{"formula": "BaNdFe2O5", "sg": "Pmma", "xc": "r2SCAN+U", "electron band mass [m0]": 1.10}